Simulation summary

* Au(111) deposited on MgSiN2(010): r²SCAN+rVV10 (remark: this method failed its lab check) work of separation 1.24 J/m², work of adhesion (at most twice the metal's surface energy) 1.24 J/m², contact angle 89 degrees
* chalcopyrite AgGaTe2(110)/rhombohedral CuAlO2(01-12) interface: r²SCAN+rVV10 work of separation 0.54 J/m², shortest distance across 2.03 Å, interface dipole 0.51 eV
* In(101) deposited on MoB2(10−14): r²SCAN+rVV10 work of separation 1.90 J/m², work of adhesion (at most twice the metal's surface energy) 1.03 J/m², contact angle 0 degrees, spacing 2.21 Å
* cubic BaMoO3(100)/rhombohedral Ba3Nb2O8(01-12) interface: r²SCAN+rVV10 (remark: this method failed a lab check: work of separation) work of separation 1.26 J/m²
* I4/mmm Hf3Te2(001) on P63/mmc La(0001): r²SCAN+rVV10 work of separation 1.37 J/m², shortest distance across 3.16 Å, contact potential 0.70 eV
* Fm-3m Pb(110) on Cmc21 Si2N2O(110): r²SCAN+rVV10 (remark: this method failed a lab check: work of separation) work of separation 1.03 J/m²
* Pm-3m HoRh(110) on Fm-3m Ca(110): r²SCAN+rVV10 work of separation 1.65 J/m², shortest distance across 2.95 Å, contact potential 0.82 eV
* C2/m CuAl(11-2) on P21/m TaSe3(001): r²SCAN+rVV10 work of separation 1.14 J/m², shortest distance across 2.38 Å, contact potential -1.25 eV
* rhombohedral B13C2(01-15)/rhombohedral Ni3Se2(10-11) interface: r²SCAN+rVV10 work of separation 1.83 J/m², shortest distance across 1.98 Å, contact potential 0.76 eV
* tetragonal PbTiO3(100)/cubic Si(110) interface: r²SCAN+rVV10 work of separation 1.43 J/m², shortest distance across 1.64 Å, interface dipole -1.18 eV
* tetragonal AgInS2(101)/hexagonal NaO(10-10) interface: r²SCAN+rVV10 work of separation 0.96 J/m², shortest distance across 2.15 Å, interface dipole 2.65 eV
* Fe(110) deposited on Mo-terminated MoC(0001): r²SCAN+rVV10 work of separation 4.54 J/m², work of adhesion (at most twice the metal's surface energy) 4.54 J/m², contact angle 53 degrees, spacing 2.18 Å
* monoclinic MnPS3(001)/zinc-blende ZnTe(110) interface: r²SCAN+rVV10 work of separation 0.18 J/m², shortest distance across 3.68 Å, interface dipole -0.04 eV
* orthorhombic AgCuS(010)/cubic SrTiO3(100) interface: r²SCAN+rVV10 work of separation 0.45 J/m², shortest distance across 2.62 Å, interface dipole -0.72 eV
* hexagonal Cr2AlC(0001)/tetragonal TmOI(001) interface: r²SCAN+rVV10 (remark: this method failed a lab check: work of separation) work of separation 0.72 J/m²
* SnSeS homobilayer: r²SCAN+rVV10 (remark: this method failed a lab check: work of separation) work of separation 0.253 J/m²